Calculated properties

With LDA, we obtain for Sn<sub>3</sub>TiSe<sub>8</sub> (P2/m) (+3.6% uniaxial strain along [100], other dimensions held) a density of states within about 0.4 eV of the Fermi level of 0.311 states/eV per atom.
Calculations on Co<sub>5</sub>Ge (P2/m) with PBEsol (remark: doubtful: it relaxed to a cell whose proportions differ from the given one's by over 8%) yield a density of states within about 0.4 eV of the Fermi level of 1.258 states/eV per atom, a spin polarisation near the Fermi level of -41.71 % and a largest spin moment on one atom of 1.405 μB.
Calculations on Ba2Sr2InGa3Al4 (I4mm) with PBEsol+D3 yield a density of states within about 0.4 eV of the Fermi level of 0.376 states/eV per atom.
Calculations on Sn<sub>4</sub>AuPdMg<sub>2</sub>Ba<sub>4</sub> (Imm2) with HSE06 yield a density of states within about 0.4 eV of the Fermi level of 0.657 states/eV per atom.
With LDA, we obtain for Pt<sub>2</sub>Ta<sub>2</sub>HfS<sub>10</sub> (C2/m) a density of states within about 0.4 eV of the Fermi level of 0.301 states/eV per atom.
Calculations on Nb3SeTe8 (C2/m) (+3.38% shear strain between [100] and [010]) with TM yield a density of states within about 0.4 eV of the Fermi level of 0.675 states/eV per atom.
Calculations on La3Y3Bi3Te2Se (Cm) (at 4 GPa) with r²SCAN+SOC yield a density of states within about 0.4 eV of the Fermi level of 0.441 states/eV per atom.
Calculations on Ge6MoWCo4 (I4/mmm) with MS2 yield a density of states within about 0.4 eV of the Fermi level of 0.748 states/eV per atom.
With SG4, we obtain for GaTaSc (P4/nmm) a density of states within about 0.4 eV of the Fermi level of 0.731 states/eV per atom.
Calculations on V<sub>2</sub>TiZrO<sub>8</sub> (P1) with LDA yield a density of states within about 0.4 eV of the Fermi level of 0.430 states/eV per atom, a spin polarisation near the Fermi level of 82.66 % and a largest spin moment on one atom of 0.981 μB.
Calculations on Ru<sub>4</sub>Ca<sub>2</sub>Ge<sub>2</sub>AsP (Amm2) with HSEsol yield a density of states within about 0.4 eV of the Fermi level of 0.326 states/eV per atom, a shear modulus (Hill average) of 79.72 GPa, a Young's modulus (Hill average) of 198.5 GPa, a highest zone-centre vibration of the computed cell of 401.3 cm⁻¹, a Poisson's ratio (Hill average) of 0.245 and a longitudinal speed of sound in a polycrystal of 5.713 km/s.
Calculations on Pt<sub>2</sub>Ir<sub>2</sub>Ca<sub>4</sub>C<sub>3</sub>N (Fmmm) (on the lattice of Sr4Ir2Pt2C3N) with LAK yield a density of states within about 0.4 eV of the Fermi level of 0.334 states/eV per atom.
With r2SCAN, we obtain for CaBa<sub>5</sub> (P4/mmm) a density of states within about 0.4 eV of the Fermi level of 1.435 states/eV per atom.
Calculations on Ti2PdAl8 (P4/mmm) with WC yield a density of states within about 0.4 eV of the Fermi level of 0.499 states/eV per atom.
Calculations on AuCuLaGe<sub>2</sub> (F222) with TM yield a density of states within about 0.4 eV of the Fermi level of 0.271 states/eV per atom.
With HISS, we obtain for ReB<sub>2</sub> (rhenium diboride) (P6<sub>3</sub>/mmc) a density of states within about 0.4 eV of the Fermi level of 0.289 states/eV per atom.